Simulation summary

At the DFT-PBE level, strontium aluminum silicide (Sr$_3$Al$_2$Si$_2$) [Immm] shows a formation energy from the elements of -0.4 eV/atom. At the DFT-PBEsol level, IrReO4 [Cmmm] shows a formation energy from the elements of -1.2 eV/atom. At the DFT-r2SCAN level, CeNiIr4 [R3m] shows a formation energy from the elements of -0.2 eV/atom. At the DFT-r2SCAN level, CoO(OH) [P2$_1$2$_1$2$_1$] shows a formation energy from the elements of -1.2 eV/atom.